First-principles data

Compound, Case, Functional, Remark, Result
Ga-Zn-O in the amorphous phase (Ga:Zn at. ratio 1:2), "O atom (bonded to 4 Zn; 3.67 Å from the defect) at an O vacancy holding one H (charge -1; as H on metal; the missing O was bonded to 1 Ga and 2 Zn; nearest metals Zn at 1.4 Å, Ga at 1.6 Å, Zn at 2.3 Å, Zn at 3.2 Å and Zn at 3.3 Å)", HSE06 on r²SCAN geometries, "such values missed their lab check; a learned potential made the glass; metals trap two of the electrons, and in HSE06 such forms are almost never as stable as charge +1", ¹⁷O quadrupole coupling constant (C_Q) 4.11 MHz
amorphous Ga-Zn oxide (Ga:Zn = 2:1), "O atom (bonded to 2 Ga and 1 Zn at 1.81 to 1.95 Å) (the lower in coupling of 2 such), defect-free, quenched sample 7", r2SCAN, such values missed their lab check; a learned potential made the glass, ¹⁷O quadrupole coupling constant (C_Q) 4.73 MHz; EFG tensor asymmetry 0.65
amorphous indium gallium zinc oxide with an atomic ratio of In:Ga:Zn = 3:1:1, "O atom (bonded to 2 In and 1 Ga; 2.64 Å from the defect) at an O vacancy with one H 2.9 Å away (charge -1; as H on metal; the missing O was bonded to 2 In, 1 Ga and 1 Zn; the metals nearest to the vacant site are Ga at 1.4 Å, In at 2.0 Å, In at 2.2 Å, Zn at 2.4 Å and Ga at 3.2 Å)", HSE06 on r²SCAN geometries, "such values missed their lab check; a learned potential made the glass; the structure isn't a minimum in HSE06; it may ionize in a larger cell; metals trap two of the electrons, and in HSE06 such forms are almost never as stable as charge +1", ¹⁷O quadrupole coupling constant (C_Q) 4.70 MHz
In-Zn-O in the amorphous phase (In:Zn at. ratio 2:1), "O atom (neighbours In at 2.11 Å (which has 5 O), In at 2.15 Å (6 O), In at 2.26 Å (6 O); 2.81 Å from the defect) at an O vacancy with one H 2.5 Å away (charge -1; as H on metal; the missing O was bonded to 4 In; the metals nearest to the vacant site are In at 1.6 Å, In at 1.9 Å, In at 2.4 Å, In at 2.6 Å and Zn at 3.6 Å)", r2SCAN, "such values missed their lab check; a learned potential made the glass; it may ionize in a larger cell; metals trap two of the electrons, and in HSE06 such forms are almost never as stable as charge +1", ¹⁷O quadrupole coupling constant (C_Q) 3.05 MHz; EFG tensor asymmetry 0.23
In-Ga-O in the amorphous phase (In:Ga at. ratio 3:1), "O atom (bonded to 2 In and 1 Ga; 3.05 Å from the defect) at interstitial H (charge -1; as H on metal; nearest metals In at 1.7 Å, In at 2.0 Å, In at 3.0 Å, In at 3.3 Å and In at 3.4 Å)", LAK on r²SCAN geometries, such values missed their lab check; a learned potential made the glass; usually not the lowest form at this charge, ¹⁷O quadrupole coupling constant (C_Q) 4.42 MHz
amorphous In-Ga oxide (In:Ga = 1:2), "O atom (bonded to 2 In and 1 Ga; 2.46 Å from the defect) at interstitial H (charge -1; as H on metal; nearest metals In at 1.8 Å, Ga at 1.9 Å, Ga at 2.6 Å, In at 2.7 Å and Ga at 3.2 Å)", LAK on r²SCAN geometries, such values missed their lab check; a learned potential made the glass; usually not the lowest form at this charge, ¹⁷O quadrupole coupling constant (C_Q) 4.05 MHz
amorphous In2O3, "O atom (bonded to 4 In; 3.84 Å from the defect) at interstitial H (charge -1; as H on metal; nearest metals In at 1.8 Å, In at 2.0 Å, In at 2.9 Å, In at 3.1 Å and In at 3.1 Å)", LAK on r²SCAN geometries, such values missed their lab check; a learned potential made the glass; usually not the lowest form at this charge; includes a lasting rearrangement of the glass, ¹⁷O quadrupole coupling constant (C_Q) 1.14 MHz
amorphous indium gallium zinc oxide with an atomic ratio of In:Ga:Zn = 2:1:2, "O atom (bonded to 2 In and 2 Zn at 1.95 to 2.20 Å), undefected host, quenched structure no. 5", HSE06 on r²SCAN geometries, such values missed their lab check; a learned potential made the glass, ¹⁷O quadrupole coupling constant (C_Q) 2.51 MHz
amorphous In-Zn oxide (In:Zn = 5:1), "O atom (bonded to 2 In and 2 Zn; 3.13 Å from the defect) at an O vacancy holding one H (charge +1; as H on metal; the missing O was bonded to 4 In; nearest metals In at 2.0 Å, In at 2.4 Å, In at 2.4 Å, In at 2.9 Å and In at 3.4 Å)", HSE06 on r²SCAN geometries, such values missed their lab check; a learned potential made the glass, ¹⁷O quadrupole coupling constant (C_Q) -2.28 MHz
In-Zn-O in the amorphous phase (In:Zn at. ratio 1:1), "O atom (bonded to 3 In; 3.25 Å from the defect) at interstitial H (charge -1; as H on metal; nearest metals Zn at 1.6 Å, Zn at 1.6 Å, In at 2.9 Å, In at 2.9 Å and In at 3.2 Å)", r2SCAN, such values missed their lab check; a learned potential made the glass; usually not the lowest form at this charge; includes a lasting rearrangement of the glass, ¹⁷O quadrupole coupling constant (C_Q) 5.43 MHz; EFG tensor asymmetry 0.30
Ga2O3 (amorphous), "O atom (neighbours Ga at 1.89 Å (which has 4 O), Ga at 1.92 Å (4 O), Ga at 1.93 Å (5 O); 2.17 Å from the defect) at an O vacancy holding one H (charge +1; as H on metal; the missing O was bonded to 3 Ga; nearest metals Ga at 1.9 Å, Ga at 2.0 Å, Ga at 2.4 Å, Ga at 2.8 Å and Ga at 3.6 Å)", HSE06 on r²SCAN geometries, such values missed their lab check; a learned potential made the glass, ¹⁷O quadrupole coupling constant (C_Q) 6.66 MHz; EFG tensor asymmetry 0.14
amorphous indium gallium zinc oxide with an atomic ratio of In:Ga:Zn = 1:4:1, "O atom (bonded to 2 In and 1 Ga at 1.87 to 2.18 Å), undefected host, quenched structure no. 6", HSE06 on r²SCAN geometries, such values missed their lab check; a learned potential made the glass, ¹⁷O quadrupole coupling constant (C_Q) 5.55 MHz